Computed values

| compound | symmetry | case | functional | result |
|---|---|---|---|---|
| Zr2N2Po | Pnma | - | r2SCAN+rVV10 | net magnetic moment μ 0.0 μ_B/atom |
| TiGe4Te5 | Cm | - | r2SCAN+D4 | ΔHf -0.1 eV/atom |
| ZrSiSe | Pnma | (101) surface | r2SCAN | r2SCAN molecular adsorption energy of H2 -0.18 eV |
| Ti4MoB2HTe | P4/mbm | - | r2SCAN | elongation of the equilibrium crystal habit 1; Wulff shape flatness 2.77; Wulff area fraction of the main facet family 56 %; average surface energy of the equilibrium crystal shape 1.25 J m-2; energy of formation for a particle 5 nanometres in size -0.445 eV/atom; sphericity Ψ of the equilibrium particle shape 0.79 |
| Sc2Sn3Cl12 | Pm | - | r2SCAN+rVV10 | modulus of elasticity in shear 6 GPa; Young's modulus (Y) 16 GPa |
| Mg12TeS11 | Pmmm | - | an optimally tuned hybrid (PBE-based) | tuned fraction of short-range exact exchange 38.4 %; spread of the Wannier function used for tuning 2.69 Å² |
| Ta2Ni2Pt | I4/mmm | - | r2SCAN | net magnetic moment μ 0.0 μ_B/atom |
| K2V(PO4)2 | P-3 | element: Li | the filling of voids (a learned potential's choice of filling) | lithium uptake in atoms per formula unit 1 |